{"compound": "InGaZnO4", "space_group": "P2/m", "system": "Co on Ga's site, Ga and Zn ordered in rows, charge 0, spin 2, about Cs symmetry, nucleus: Co with 5 O at 1.87 to 2.16 Å, part of the defect and with the most spin", "method": "DD-PBE0 on HSE06 geometries", "∫(ρ↑ − ρ↓) dV over the atom's Voronoi cell [electrons]": 3.172}
{"compound": "diamond cubic Si", "system": "point defect Se(Si), charge +1, spin 1/2, about Td symmetry, nucleus: Si with 4 Si at 2.35 to 2.36 Å, 3.86 Å from the atom with the most spin, mean of 12 alike", "method": "r²SCAN on HSE06 geometries", "∫(ρ↑ − ρ↓) dV over the atom's Voronoi cell [electrons]": 0.006}
{"compound": "4H-SiC", "system": "point defect N(i), 4H polytype, charge +2, spin 1/2, about Cs symmetry, nucleus: C with 4 Si at 1.84 to 1.90 Å, 3.66 Å from the atom with the most spin, mean of 4 alike", "method": "r²SCAN on HSE06 geometries", "∫(ρ↑ − ρ↓) dV over the atom's Voronoi cell [electrons]": 0.025}
{"compound": "α-quartz SiO2", "space_group": "P3221", "system": "Zr on Si's site next to a vacancy of O, charge -1, spin 1/2, about C1 symmetry, nucleus: Si with 4 O at 1.58 to 1.63 Å, 3.27 Å from the atom with the most spin", "method": "DD-PBE0 on HSE06 geometries", "∫(ρ↑ − ρ↓) dV over the atom's Voronoi cell [electrons]": 0.006}
{"compound": "zinc-blende SiGe", "system": "point defect V(Ge), an ordered alloy, charge -2, spin 1, about D2d symmetry, nucleus: Si with 3 Ge at 2.43 to 2.50 Å, with the most spin, mean of 4 alike", "method": "DD-PBE0 on HSE06 geometries", "remark": "a lower, rearranged state exists; the state is in doubt", "∫(ρ↑ − ρ↓) dV over the atom's Voronoi cell [electrons]": 0.210}
{"compound": "β-Si3N4", "system": "point defect Hf(Si), charge -1, spin 1/2, about Cs symmetry, nucleus: Si with 4 N at 1.72 to 1.74 Å, 4.6 Å from the atom with the most spin", "method": "HSE06", "∫(ρ↑ − ρ↓) dV over the atom's Voronoi cell [electrons]": 0.020, "integrated s spin density inside the atomic PAW sphere [electrons]": 0.007, "PAW-sphere p spin population of the atom [electrons]": 0.010, "d-projected spin magnetization within the atom's PAW sphere [electrons]": 0.002}
{"compound": "monoclinic HfO2", "space_group": "P21/c, no. 14", "system": "(La(Hf)–H(i)) defect complex, charge -1, spin 1/2, about C1 symmetry, nucleus: Hf with 7 O at 2.03 to 2.26 Å and 1 H at 2.37 Å, with the most spin", "method": "HSE06", "remark": "this charge is never the stable one", "∫(ρ↑ − ρ↓) dV over the atom's Voronoi cell [electrons]": 0.318, "integrated s spin density inside the atomic PAW sphere [electrons]": 0.002, "PAW-sphere p spin population of the atom [electrons]": 0.003, "d-projected spin magnetization within the atom's PAW sphere [electrons]": 0.281}
{"compound": "bixbyite In2O3", "space_group": "Ia-3", "system": "Sn on In's site next to a vacancy of In, charge -1, spin 1/2, on the In site with 6 O at a mean 2.18 Å and the In site with 6 O at a mean 2.19 Å, about C1 symmetry, nucleus: In with 6 O at 2.12 to 2.23 Å, 4.7 Å from the atom with the most spin", "method": "PBEsol on HSE06 geometries", "remark": "this charge is never the stable one", "∫(ρ↑ − ρ↓) dV over the atom's Voronoi cell [electrons]": 0.000}
{"compound": "Si2N2O", "space_group": "Cmc21, no. 36", "system": "point defect Ge(Si), charge -1, spin 1/2, about C1 symmetry, nucleus: Si with 1 O at 1.63 Å and 3 N at 1.69 to 1.74 Å, 3.1 Å from the atom with the most spin", "method": "r²SCAN on HSE06 geometries", "remark": "this charge is never the stable one", "∫(ρ↑ − ρ↓) dV over the atom's Voronoi cell [electrons]": 0.008}
{"compound": "wurtzite AlN", "space_group": "P63mc, no. 186", "system": "(O(N)–V(Al)) defect complex, charge +1, spin 3/2, about Cs symmetry, nucleus: Al with 4 N at 1.87 to 1.88 Å, 1.88 Å from the atom with the most spin, mean of 2 alike, the higher in isotropic coupling's size of 2 such", "method": "HSE06", "remark": "a state with opposed spins is lower; the ground state is unsure", "∫(ρ↑ − ρ↓) dV over the atom's Voronoi cell [electrons]": 0.001, "integrated s spin density inside the atomic PAW sphere [electrons]": -0.003, "PAW-sphere p spin population of the atom [electrons]": -0.005, "d-projected spin magnetization within the atom's PAW sphere [electrons]": 0.005}